{"formula": "Hf2VAl", "sg": "P4/mmm, #123", "xc": "SevenNet-l3i5 (machine-learned potential)", "lowest optical phonon at the zone centre (negative if imaginary) [cm⁻¹]": 73.55}
{"formula": "ScZrTaO6", "sg": "P4_2nm, #102", "case": "shear strain of +2.25% between the [001] and [110] directions", "xc": "vdW-DF-cx", "calculated band gap [eV]": 3.29}
{"formula": "Al4N2PAs", "sg": "R3m", "xc": "PBEsol", "volume [Å³/atom]": 15.4}
{"formula": "Mo6InSi", "sg": "P4/mmm, #123", "xc": "BLYP", "calculated band gap [eV]": 0.00}
{"formula": "LaPd2Zn2", "sg": "I4/mmm, #139", "xc": "HSE06", "density of states within about 0.2 eV of the Fermi level [states/eV per atom]": 0.397, "shear modulus (Hill average) [GPa]": 16.94, "Young's modulus (Hill average) [GPa]": 47.82, "elastic constant C11 [GPa]": 110.6, "elastic constant C12 [GPa]": 68.63, "elastic constant C13 [GPa]": 85.40}
{"formula": "CSe2", "sg": "P4_2/mnm, #136", "case": "initial structure: P41212", "xc": "r2SCAN+rVV10", "calculated band gap [eV]": 2.05}
{"formula": "Ta6FeSb2", "sg": "P-62m, #189", "xc": "HSE06", "remark": "without LO-TO splitting", "highest zone-center phonon frequency [cm-1]": 260}
{"formula": "TaSn", "sg": "F-43m, #216", "xc": "LDA", "density of states within about 0.2 eV of the Fermi level [states/eV per atom]": 1.127, "mean Fermi velocity [10⁵ m/s]": 2.963}